Formula  Symmetry  Case  Method  Remark  Result  lab value
(010) AlGaInAs3 surface  Imm2  10.4-Å-thick slab  MACE-MPA-0 (machine-learned potential)  -  surface energy per unit area 0.54 J/m2  -
Ga4Al2P3As3  P1  -  PBEsol0  doubtful: it includes the strain energy of another functional's geometry  energy of mixing ΔE_mix (reference states: Al2PAs and Ga2PAs, both in space group R3m) 2.283 meV per atom  -
(001) rock salt aluminum nitride surface  -  16.2-Å-thick slab  DFT-PBEsol  -  ionization potential 4.79 eV  AlN (P63mc): ionisation energy = 9.5 eV (air-exposed epitaxial film, unchanged after sputter and anneal, synchrotron ARUPS)
MoNaO2  R-3m  -  RPBE  -  DOS within ~0.2 eV of EF 0.272 states/eV per atom; average band velocity magnitude at EF 6.445 10⁵ m/s  -
ordered Ga0.5Al0.5  Aem2  -  DFT-PBEsol  -  computed VBM–CBM gap 0.00 eV  -
Mg3Al3InSc2O12  Cm  -  DFT-r2SCAN  -  energy of mixing ΔE_mix (reference states: InAlMgO4 and ScAlMgO4, both in space group R3m) 10.04 meV per atom  -
NbScSrBaO6  P4/nmm  -  revPBE  doubtful: it includes the strain energy of another functional's geometry  energy of mixing ΔE_mix (reference states: Ba2ScNbO6 and Sr2ScNbO6, both in space group P4/mmm) 3.605 meV per atom  -
Pt4Ti4Si3Ge  P-43m  -  MACE-MPA-0 (machine-learned potential)  -  enthalpy of formation -0.93 eV per atom  -